First-principles data

Y3ScO (space group Pm-3m) / r2SCAN meta-GGA / largest local moment 0.84 Bohr magnetons / saturation magnetization 0.00 T / modulus of the electron spin polarization P(EF) 0.00 % / energy gain of the FM state over the most stable alternative spin configuration -62 meV per magnetic atom
Cmcm CaSO4(001) on Fd-3m Si(111) / r2SCAN+rVV10 with HSE06 band edges / VBO (CaSO4 relative to Si) -4.50 eV / CBO (CaSO4 relative to Si) 2.60 eV
Sc6SeO12 (space group R-3) / a fit to the RPA's screening (on r2SCAN's bands) / screening parameter 1.46 Å⁻¹
P6/mmm FeSn(10-10) on R-3m SrCN2(11-20) / r2SCAN+rVV10 with HSE06 band edges (remark: this method failed a lab check: a barrier's change between two metals on one substrate) / electron barrier height 2.07 eV / hole barrier height 2.34 eV
LaBi(100) on top of BaSnO3(100) / r2SCAN+rVV10 / minimum interfacial distance 2.58 angstrom / potential step due to the interface dipole -0.130 eV
MoN(10-10) on top of NaHoS2(10-14) / r2SCAN+rVV10 (remark: this method failed a lab check: work of separation) / ideal work of separation 1.06 J/m^2
In(101)–Ga2O3(100) (β-gallia structure) interface / r2SCAN+rVV10 with HSE06 band edges / electron barrier height 0.306 eV
amorphous HfO2 covered by Re / r2SCAN meta-GGA (remark: a learned potential made the glass) / work function of the separated electrode 4.54 eV / unrelaxed Wad 2.77 J/m^2
I4/mmm Ca4As2O(101) on Pnma MgB4(001), fit 2 / r2SCAN+rVV10 / ideal work of separation 1.36 J/m^2 / minimum interfacial distance 2.17 angstrom
Au/Co metal–metal heterointerface / r2SCAN meta-GGA / interfacial energy 0.851 J/m^2 / ideal work of separation 2.42 J/m^2
Ni3Ge/SiGe(110) metal-semiconductor junction / r2SCAN meta-GGA / interface energy 0.681 J/m^2
SrMg(110) on top of YAg(110) / r2SCAN+rVV10 / ideal work of separation 1.47 J/m^2 / minimum interfacial distance 2.97 angstrom / contact potential difference -0.430 eV